[GGA-PBE] (110) zinc-blende gallium arsenide surface (F-43m, No. 216), t_film = 8.1 Å: ionization potential (IP) = 4.96 eV [experiment: ionisation energy 5.5 eV (zinc blende, single crystal, (110) face, cleaved in UHV)]
[PBE+D3(BJ)] Al3AsSb2 (Imm2), (010) surface, 19.1 Å film: ionization potential (IP) = 4.89 eV
[GGA-PBE] MgCdTe2 (P3m1), (11-20) surface, 9.1 Å film: ionization potential (IP) = 5.61 eV
[rev-vdW-DF2] GeO3Si (R-3, No. 148), 2D slab, 2 ML: ionization potential (IP) = 5.67 eV
[HSE06@PBE] zinc-blende ZnSe (F-43m), (110) surface, 6.1 Å film: ionization potential (IP) = 6.41 eV [experiment: ionisation energy 6.82 eV ((110) face, photothreshold)]
[HSE] (11-20) AsBrZn2 surface (R3m, No. 160), t_film = 8.1 Å: ionization potential (IP) = 5.70 eV
[GGA-PBE] (110) tetragonal silicon disulfide surface, t_film = 10.0 Å: ionization potential (IP) = 6.75 eV
[HSE] InGa2Sb3 (indium gallium antimonide) (I-4m2, No. 119), (100) surface plane, t_film = 4.4 Å: ionization potential (IP) = 5.15 eV
[HSE06@PBE] (001) silver perrhenate surface (I4_1/a, No. 88), t_film = 5.7 Å: ionization potential (IP) = 8.40 eV
[GGA-PBE] PtTe2, sheet: ionization potential (IP) = 4.77 eV
[PBE+D3(BJ)] corundum-type In2O3 (R-3c), (0001) surface, 4.9 Å film: ionization potential (IP) = 5.67 eV [experiment: In2O3 (Ia-3): ionisation energy 8.15 eV]
[HSE06@PBE] LiC (lithium carbide) (Immm, No. 71), (010) surface plane, t_film = 21.7 Å: ionization potential (IP) = 7.18 eV